BiCl3, sheet by PET-MAD-S 1.6 (machine-learned potential) (remark: without LO-TO splitting) → top zone-centre optical mode 248 1/cm
ordered In$_{0.25}$Ga$_{0.75}$Se$_{0.5}$S$_{0.5}$ (P3m1, no. 156) by PBE+D3(BJ) → computed minimum vertical band gap 0.939 eV